Computed values

1. LiMg (Fd-3m): DFT (r2SCAN) net magnetic moment 0.00 μB/atom